First-principles data

We ran DFT (r2SCAN) on an O atom (bonded to 1 In, 1 Ga and 2 Zn at 1.83 to 2.50 Å) in InGaZnO4 quenched into the amorphous state at 270 K ps⁻¹ (pristine structure from quench run 7) (remark: such values missed their lab check; a learned potential made the glass) and found that its quadrupole coupling C_Q of ¹⁷O is -3.54 MHz and its field-gradient asymmetry η is 0.16.